{"formula": "near-surface diffusion of atomic F into the Mo(100) slab", "case": "from the most stable adsorbed state of F to its most stable absorbed state at depth ≤ 2.15 Å, at 1.3 atoms/nm²", "xc": "rev-vdW-DF2", "remark": "not checked against measurements", "overall activation barrier E_a (not ZPE-corrected) [eV]": 5.56, "ZPE correction to E_a [eV]": 0.02, "pre-exponential factor at 300 °C [s⁻¹]": 1.4e+12}
{"formula": "clean Al(111)", "case": "reaction H2O → OH* + H* (dissociative adsorption), 1.10 nm² simulation cell", "xc": "r2SCAN+rVV10", "remark": "this method missed its lab check on barriers", "ΔE‡ (from the adsorbed state) [eV]": 0.69, "E_TS − E(separated reactants) [eV]": 0.27, "reverse activation energy [eV]": 0.88}